With a mean-field microkinetic model on r²SCAN+rVV10//rev-vdW-DF2 (worse than guessing on published processes), we obtain for Rh growth on Rh(111) by thermal ALD, half-cycle A: RhF6, half-cycle B: Zn(C2H5)2 (doses: 10 Pa for 2 s then 100 Pa for 10 s, with 5 s purges) (remark: this model missed its lab check; the slab's lower magnetic state isn't used; self-limited growth, off the film's composition, with solid RhZn favoured; the cycles swing, perhaps falsely, and their mean is taken) a net Rh loading per cycle at T = 100 °C of 0.71 atoms/nm².